DFT results

Within HISS, an interstitial carbon atom (C_i) in m-HfO2 (overall spin moment 0 μB when the defect charge is 0, 1 μB when it is -1, metastable arrangement when it is 0) (remark: a lower electronic state was found; one charge is never the lowest (negative U); the host also self-traps holes; such values missed their lab check) is found to have a vertical emission energy for radiative capture of a hole by the defect in charge state -1 of 2.72 eV and an optical ionization energy (vertical) for hole detrapping from charge 0 of 5.88 eV.